{"compound": "hafnium technetium oxide (Hf₁₅TcO₃₂)", "space_group": "No. 8", "method": "r2SCAN", "volume [Å³ per atom]": 10}
{"compound": "iridium selenide (Ir₃Se₈)", "space_group": "No. 148", "method": "r2SCAN", "volume [Å³ per atom]": 20}
{"compound": "Pd5HgP", "space_group": "P4/mmm", "method": "r2SCAN", "energy of formation [eV per atom]": -0.4}
{"compound": "Mg₅Pd₂ intermetallic", "space_group": "No. 194", "method": "r2SCAN", "elongation of the equilibrium shape": 1, "flatness of the equilibrium shape": 1.048, "share of the equilibrium shape on its main form of face [%]": 22, "mean surface energy of the equilibrium shape [J/m²]": 1.00, "formation energy of a 5 nm particle [eV per atom]": -0.328, "sphericity of the equilibrium shape": 0.97}
{"compound": "lanthanum gadolinium oxide (LaGdO₂)", "space_group": "No. 166", "system": "(101̄4) surface plane", "method": "the study of adsorption in HSE06 (starting from r2SCAN's structures)", "adsorption energy of OH by HSE06 [eV]": -1.87}
{"compound": "titanium diberyllide", "space_group": "No. 191", "measured": "TiBe2 (Fd-3m): density = 3.262 g/cm³ (X-ray density)", "method": "r2SCAN+rVV10", "density [g/cm³]": 3.22, "energy above competing phases [meV/atom]": 88, "cohesive energy [eV/atom]": 4.39, "states at Fermi level [per eV per atom]": 0.58}
{"compound": "W31Ga", "space_group": "Fm-3m", "system": "(331) surface", "method": "r2SCAN", "surface energy [J/m²]": 3.7}
{"compound": "B20 cobalt monosilicide", "system": "(201) surface plane, no spin", "measured": "CoSi (P213): work function = 4.87 eV (polycrystal)", "method": "r2SCAN", "work function [eV]": 4.9}
{"compound": "lanthanum gallium oxide (La₄Ga₆O₁₅)", "space_group": "No. 46", "system": "(121) surface plane", "method": "r2SCAN", "remark": "may be polar", "surface energy [J/m²]": 1.2}
{"compound": "PuNi2Si2", "space_group": "I4/mmm", "method": "r2SCAN", "density [g/cm³]": 9.25, "energy above competing phases [meV/atom]": -50, "cohesive energy [eV/atom]": 5.12, "states at Fermi level [per eV per atom]": 0.96}
{"compound": "SrCaMgSi₂O₇", "space_group": "No. 4", "system": "(100) surface plane", "method": "r2SCAN", "surface energy [J/m²]": 1.1}
{"compound": "inverse Heusler Fe₂CoAl", "system": "(110) surface plane, slab: large", "method": "r2SCAN", "adsorption energy of C by r2SCAN [eV]": 1.53, "adsorption energy of O by r2SCAN [eV]": -1.27, "adsorption energy of C less that of O by r2SCAN [eV]": 2.791}
{"compound": "beta-trisilicon tetranitride", "system": "Mn on the Si site", "method": "the study of a defect (r2SCAN, against HSE06's band edges)", "defect's formation energy in mid-gap, under the growth that favours it [eV]": 1.89}
{"compound": "ZnInGeAs₃", "space_group": "No. 122", "system": "(110) surface plane", "method": "r2SCAN+rVV10", "surface energy [J/m²]": 0.8}
{"compound": "Ti₃TcZn₂ intermetallic", "space_group": "No. 123", "system": "(110) surface plane", "method": "r2SCAN", "adsorption energy of F by r2SCAN [eV]": -2.38}
{"compound": "calcium gallium nitride (Ca₃Ga₂N₄)", "space_group": "No. 15", "system": "(101) surface plane, against: water", "method": "r2SCAN+rVV10", "semilocal ionisation energy [eV]": 3.25, "semilocal electron affinity [eV]": 0.69}
{"compound": "dipotassium tritelluride", "space_group": "No. 62", "system": "(210) surface plane", "method": "r2SCAN+rVV10", "surface energy [J/m²]": 0.3}
{"compound": "lead platinum zirconium oxide (Pb₇PtZr₈O₂₄)", "space_group": "No. 1", "method": "B3LYP", "volume [Å³ per atom]": 15}
{"compound": "sodalite-type Ca₄Al₆O₁₂Te", "system": "(310) surface plane", "method": "r2SCAN", "remark": "perhaps lowered by a distortion", "surface energy [J/m²]": 1.4}
{"compound": "BaGaBi₂ intermetallic", "space_group": "No. 139", "system": "(103) surface plane", "method": "r2SCAN+rVV10", "work function [eV]": 3.9}
{"compound": "BaIn2P2", "space_group": "P21/m", "system": "(10-2) surface", "method": "r2SCAN+rVV10", "surface energy [J/m²]": 0.8}
{"compound": "copper cadmium aluminum telluride (CuCd₂AlTe₄)", "space_group": "No. 121", "method": "r2SCAN+rVV10", "volume [Å³ per atom]": 31}
{"compound": "Gd2Ni2O5", "space_group": "Ima2", "system": "(100) surface", "method": "r2SCAN+U", "remark": "perhaps lowered by a distortion", "surface energy [J/m²]": 1.1}
{"compound": "calcium zirconium oxide (Ca₃ZrO₅)", "space_group": "No. 140", "method": "r2SCAN+rVV10", "net moment [μB per atom]": 0.0}
{"compound": "RuRh₂ intermetallic", "space_group": "No. 38", "method": "r2SCAN", "shear modulus [GPa]": 187, "Young's modulus [GPa]": 464}
{"compound": "potassium silicide (K₂Si)", "space_group": "No. 166", "system": "(101̄1) surface plane", "method": "r2SCAN+rVV10", "surface energy [J/m²]": 0.3}
{"compound": "K₂AuBi intermetallic", "space_group": "No. 63", "method": "r2SCAN+rVV10", "electrons' distance to the next band at their edge [eV]": 0.21, "holes' least distance to the next band, among the states near their edge [eV]": 0.47, "hole mass in the lightest direction [mₑ]": 1.09, "hole mass in the heaviest direction [mₑ]": 2.04, "distance from the holes' edge to the other spin's [eV]": 0.00, "holes' distance to the next band at their edge [eV]": 0.70}
{"compound": "Dy2Te4SO14", "space_group": "P-1", "method": "HSE06+D3", "remark": "4f moments left out", "net moment [μB per atom]": 0.0}
{"compound": "titanium molybdenum carbide (Ti₃MoC₃)", "space_group": "No. 63", "system": "Si at infinite dilution", "method": "r2SCAN", "heat of solution of Si on C's site [eV]": 2.57, "heat of solution of Si on C's site at saturation [eV]": 3.89, "change of volume by one atom of Si on C's site [Å³]": 12.2}
{"compound": "Li2ZnSiO4", "space_group": "Pmn21", "method": "r2SCAN", "depth of the self-trapped hole's level [eV]": 1.82, "hole self-trapping energy [eV]": 0.65}
{"compound": "KLi₁₆Tl₁₅Zn₁₆S₃₂", "space_group": "No. 1", "method": "r2SCAN", "net moment [μB per atom]": 0.0}
{"compound": "HgGaSbTe", "space_group": "No. 31", "method": "r2SCAN", "density [g/cm³]": 6.77, "energy above competing phases [meV/atom]": -2, "cohesive energy [eV/atom]": 2.25}